Within HSE12, the (1 1 0) facet of tetragonal Hf<sub>2</sub>ZrNi [P4/mmm, #123] (11.2 Å film) is found to have a calculated bandgap energy of 0.00 eV.

Rb5CuBi2 [R-3m] was studied in DFT-HSE06, where its calculated bandgap energy equals 0.73 eV.

The (10-10) facet of hexagonal WPt<sub>3</sub> [P6<sub>3</sub>/mmc, #194] (9.5 Å film) was studied in DFT (LDA), where its calculated bandgap energy equals 0.00 eV.

Within DFT-r2SCAN, hexagonal Nb<sub>6</sub>FeAs<sub>2</sub> [P-62m, #189] is found to have a calculated bandgap energy of 0.00 eV.

triclinic Mg<sub>4</sub>Sn<sub>3</sub>GeN<sub>8</sub> [P1, #1] was studied in DFT-HSE06, where its calculated bandgap energy equals 2.70 eV.

Within DFT-HSE06, the (1 0 0) facet of tetragonal FrTl<sub>2</sub>Cl<sub>3</sub> [I4/mmm, #139] (7.0 Å film) is found to have a calculated bandgap energy of 3.67 eV.

Within DFT-PBEsol, the (0 0 1) facet of orthorhombic ZrPtSi<sub>2</sub> [Cmcm, #63] (5.9 Å film) is found to have a calculated bandgap energy of 0.00 eV.

The (1 1 0) facet of tetragonal Al<sub>2</sub>CS [I-42d, #122] (7.1 Å film) was studied in WC, where its calculated bandgap energy equals 1.51 eV.